DFT results

Compound  Space group  Method  Elastic-constant Debye temperature T_D [K]
SrBiSbO6  P312  WC  338.1